{"compound": "BaZn2Si", "space_group": "R-3m", "method": "HSE", "compression modulus [GPa]": 43}
{"compound": "Ca3 Pb1 Sn2 Te6", "space_group": "C2/m", "method": "N12", "atomic volume [Å^3/atom]": 32}
{"compound": "Cu1 Mg1 Ti1 Zn1", "space_group": "F-43m", "system": "(110) biaxial strain, ε = +1%", "method": "SevenNet-l3i5 (machine-learned potential)", "E_strain [meV per atom]": 1.496, "half-trace of the in-plane stress tensor (compression negative) [GPa]": 1.518}
{"compound": "Mo1 Ni2", "space_group": "Cmcm", "method": "SevenNet-l3i5 (machine-learned potential)", "atomic volume [Å^3/atom]": 12}
{"compound": "LiLuS2", "space_group": "R-3m", "method": "GGA-PBEsol", "m_e* [m0]": 0.40}
{"compound": "Ga3PAsBi", "space_group": "Imm2", "method": "r²SCAN", "lowest Γ-point phonon frequency excluding acoustic modes (imaginary reported as negative) [cm^-1]": 46.41, "lattice thermal conductivity at 300 K, averaged over x, y and z [W/m·K]": 11.61, "average lattice thermal conductivity of the isotopically pure crystal at 300 K [W/m·K]": 11.73}
{"compound": "Hg2 Mg2 Te7 Zn3", "space_group": "R3m", "method": "HSE", "atomic volume [Å^3/atom]": 32}
{"compound": "Cr1 Hf2 N3", "space_group": "Immm", "system": "(001) biaxial strain, ε = +0.75%", "method": "r2SCAN+rVV10", "net magnetic moment μ [Bohr magnetons per atom]": 0.4}
{"compound": "Cu1 Ni1 Sn4", "space_group": "P4/mmm", "method": "GGA-PBEsol", "remark": "without LO-TO splitting", "highest phonon wavenumber at q = 0 (without LO–TO splitting) [cm^-1]": 173}
{"compound": "Ga3B4P7", "space_group": "I-4m2", "system": "-3% biaxial strain in the (100) plane", "method": "HISS", "computed energy band gap [eV]": 0.8}
{"compound": "Pt2 Se4 Te2 Zr1", "space_group": "P3m1", "method": "r2SCAN+D3(BJ)", "DOS near E_F (about ±0.2 eV) [states/eV per atom]": 0.180}
{"compound": "Cd1 Mg2 Te4 Zn1", "space_group": "P-4m2", "system": "(110) biaxial strain, ε = +3%", "method": "r²SCAN", "static dielectric constant": 9}
{"compound": "BaSr3Sn2S8", "space_group": "C2", "method": "WC", "remark": "doubtful: it includes the strain energy of another functional's geometry", "energy relative to the composition-weighted average of Sr2SnS4 and Ba2SnS4 in their Ama2 forms [meV per atom]": 3.251}
{"compound": "Ni3Ga2Al", "space_group": "P4/mmm", "method": "r2SCAN-L", "DOS near E_F (about ±0.2 eV) [states/eV per atom]": 0.435}
{"compound": "Al2PTaO8", "space_group": "Cmmm", "method": "r2SCAN+D3(BJ)", "lowest Γ-point phonon frequency excluding acoustic modes (imaginary reported as negative) [cm^-1]": -118.8, "average high-frequency dielectric constant": 3.974, "directionally averaged long-wavelength refractive index": 1.994}
{"compound": "NaGaAs", "space_group": "C2/m", "system": "+2.25% shear strain between [001] and [010]", "method": "rSCAN", "E_strain [meV per atom]": 0.508, "shearing stress [GPa]": 0.310}
{"compound": "S5 Se1 Sn4", "space_group": "Pm", "method": "HSE", "remark": "doubtful: it includes the strain energy of another functional's geometry", "formation energy per atom [eV/atom]": -0.3}
{"compound": "Cd3SnS4", "space_group": "P4/mmm", "method": "vdW-DF3-opt1", "atomic volume [Å^3/atom]": 21}
{"compound": "F4 Lu1 S4 Sc3", "space_group": "I4mm", "method": "LDA", "atomic volume [Å^3/atom]": 13}
{"compound": "Ge1 Sb1 Te3", "space_group": "P21/m", "system": "at p = 1 GPa", "method": "rVV10", "remark": "without LO-TO splitting", "highest phonon wavenumber at q = 0 (without LO–TO splitting) [cm^-1]": 170}
{"compound": "N1 Sc2", "space_group": "P-3m1", "method": "SevenNet-l3i5 (machine-learned potential)", "isotropic shear modulus μ (Hill approximation) [GPa]": 50.44, "Young's modulus E in the Hill approximation [GPa]": 131.2, "stiffness matrix element C11 [GPa]": 211.6, "stiffness matrix element C12 [GPa]": 99.55, "stiffness matrix element C13 [GPa]": 48.28, "stiffness matrix element C33 [GPa]": 183.7}
{"compound": "CaLaRuCu", "space_group": "Amm2", "method": "GGA-PBEsol", "computed energy band gap [eV]": 0.0}
{"compound": "Rb2KTeH", "space_group": "P4/mmm", "method": "SG4", "formation energy per atom [eV/atom]": -0.6}
{"compound": "Ag2ScBO4", "space_group": "I-4", "method": "optPBE-vdW", "computed energy band gap [eV]": 1.0}